reaction H2* + Cl* → HCl* + H* on Al-terminated θ-CuAl2(001) precovered with 9.6 Cl per nm², supercell area of 1.46 nm² by harmonic transition-state theory on optB88-vdW//rev-vdW-DF2 (remark: the same calculation in rev-vdW-DF2 missed its lab check on clean surfaces' barriers; the surface itself rearranges; an adsorbed state may be short-lived; the layer has a lower arrangement that the search missed; the barrier may be too high, as the path starts above the reactants' lowest state; may include a further rebuilding of the surface) -> log10 of the forward rate coefficient in s⁻¹ per surface site at 200 °C, for unit coverages of the reactants -7.5, log10 of the forward rate coefficient in s⁻¹ per surface site at 300 °C, for unit coverages of the reactants -4.5, log10 of the forward rate coefficient in s⁻¹ per surface site at 400 °C, for unit coverages of the reactants -2.5
reaction MoO2I2(g) + Si2H6(g) → Mo(s) + 2 SiO(g) + 3 H2(g) + 2 I(g) by ωB97M-V with measured sublimation enthalpies (remark: this method missed its lab check) -> reaction enthalpy ΔH at T = 298 K 3.21 eV
bare monoclinic-phase HfO₂ (-111) substrate, F atom (in F5Mo; bonded to Mo, and to Hf of the surface; one of 2 alike) of the adsorbed product of the step MoF6 → MoF5* + F*, at a coverage of 0.76/nm² by HSE06 ΔSCF on r2SCAN+rVV10 geometries (remark: its lab check passed, but had no case like this; the product may have lower forms) -> F 1s binding energy (referenced to the vacuum level of the adsorbate-free surface, calibrated to one measured line) 690.19 eV
TiAl3 (I4/mmm), Au migration by the vacancy mechanism, on Al's site, paired with a vacancy of Al by r²SCAN (remark: not checked against measurements; the host rearranges differently round the pair and the lone vacancy) -> Eb(solute–vacancy), with Eb > 0 for attraction 0.42 eV
gas-phase dissociative electron attachment e⁻ + AlH3(PMe3) → AlH3⁻ + PMe3 by PBE0-D3(BJ)//ωB97X-D3(BJ) (remark: not checked against measurements) -> minimum energy thermochemically required for the reaction at 0 K 0.75 eV
C (Fd-3m), Nb on C's site by HSE -> ZPL (e⁻ capture at q = +1) 2.83 eV, E_rel (e⁻ capture at q = +1) 0.70 eV, avg. phonon energy (e⁻ capture at q = +1) 54 meV, classical nonradiative multiphonon (NMP) barrier for electron capture in charge state +1 1.61 eV, photoluminescence peak energy for radiative recombination of a conduction-band electron with the defect in charge state +1 2.13 eV, luminescence band width at 300 K for capture of an electron by the defect with charge +1 0.52 eV
F-terminated rutile TiO₂(110) with terminal and bridging fluorine densities of 5.2 and 5.2 nm⁻², respectively, etch step *TiF + *O + HF(g) + HF(g) → *TiF-F + *O-H + HF(g) (HF splitting its H-F bond over TiF and O, with a second HF as the proton's relay), 1.15 nm² supercell by RPBE//r2SCAN+rVV10 (remark: not checked against measurements; other bonds change too; sensitive to the slab's thickness; the surface is metastable, as it has a lower form) -> ΔE (separated reactants → separated products, best site) 0.00 eV
W (Im-3m), interstitial S by LAK + defect scattering theory (remark: spin-orbit coupling would change it) -> specific residual resistivity (dilute limit) 22.7 μΩ cm per at.%
bare α-Al₂O₃ (0001) substrate, surface Al atom (bonded to 5 O; 1.4 Å below the adsorbate-free surface's top heavy atom) beside reacted Ta(NMe2)5 (split into C8H24N4Ta (on Al and O) and C2H6N (on Al)), at a coverage of 0.73/nm² by r2SCAN on r2SCAN+rVV10 geometries (remark: other products may be lower) -> initial-state Bader charge of Al (no core hole) 2.50 e, final-state Bader charge of Al, including the core-hole charge 2.95 e
ZnO, Al_Zn, charge +1, atom: Zn with 4 O at 1.95 to 2.05 Å, 3.2 Å from the defect by PBEsol ΔSCF on r2SCAN geometries (remark: such values missed their lab check, which had only other elements) -> EB(Zn 2p) − EB(Zn 2p, perfect crystal) 0.55 eV
Zr(NEtMe)4 adsorbed on bare cubic TaN(100), distorted, coverage 0.65 per nm², intact by vdW-DF2 (remark: the same calculation in r2SCAN+rVV10 missed its lab check; the clean slab has a lower form in this method; the thin slab distorts; the surface is metastable, as it has a lower form) -> E_slab+ads − E_slab − E_ads,free -2.24 eV
Mo(110)/a-SiO₂/Mo(110) stack with 1.8 extra O atoms per nm², Mo atom (bonded to 1 O at 2.29 Å, 8 Mo at 2.52 to 3.15 Å and 1 Si at 2.60 Å; in the electrode's outer plane) in a stack by PBEsol ΔSCF on r2SCAN geometries (remark: atoms' shifts narrowly missed their lab check; one small model of the interface; the stack has a lower, rebuilt form) -> EB(Mo 3d5/2) relative to EF, calibrated to one measured peak 228.02 eV, Mo 3d core-level shift relative to the mean binding energy inside the electrode -0.11 eV, initial-state shift ΔEB of the Mo 3d level relative to its mean in the interior of the electrode -0.02 eV, final-state component of the Mo 3d CLS (vs. mean line in the electrode interior) -0.09 eV
rutile TiO₂ with 1 Ti replaced by Si in a supercell of 16 formula units, stress-free, space group Fmm2 by GGA-PBEsol (remark: not checked against measurements) -> lowest zone-center optical phonon frequency of the 48-atom cell without LO-TO splitting 48 cm⁻¹, highest zone-centre optical phonon frequency in the 48-atom cell without LO-TO splitting 807 cm⁻¹
gas-phase reaction Ir(dmamp)3 → Ir(dmamp)2 + dmamp, dmamp: 1-dimethylamino-2-methyl-2-propoxo by ωB97M(2)//PBE0-D3(BJ) (remark: not checked against measurements; the functionals disagree widely) -> bond-breaking enthalpy at 298 K 233.1 kJ/mol
the reaction CH3NH* → CH3* + NH* on Ru/Si-terminated CsCl-type RuSi(110) by r2SCAN+rVV10//rev-vdW-DF2 (remark: the same calculation in rev-vdW-DF2 missed its lab check) -> reaction barrier measured from the adsorbed reactant 1.71 eV
gas-phase electron-impact dissociative ionization ReO₃F + e⁻ → O⁺ + ReO₂F + 2e⁻ by ωB97M-V//ωB97X-D3(BJ) (remark: not checked against measurements) -> minimum energy thermochemically required for the reaction at 0 K 19.44 eV